Computed values

* ZrSSe, sheet, +1% biaxial strain in its plane: rSCAN (remark: doubtful) electron affinity 5.08 eV
* WSSe, sheet, -1% in-plane biaxial strain: PBE (remark: doubtful) electron affinity 3.99 eV
* ordered In0.75Ga0.25Se, sheet: MS2 (remark: doubtful) electron affinity 4.41 eV
* GeSb2SeTe3, sheet, +1.5% in-plane biaxial strain: HSE06@PBE (remark: doubtful) electron affinity 4.82 eV